According to PBEsol, P substituting for As (site 3 of 5) in Ga3Al3As5Sb (P3m1) (1 in 15) (remark: doubtful: it includes the strain energy of another functional's geometry) has a substitution energy E_sub of -0.1 eV.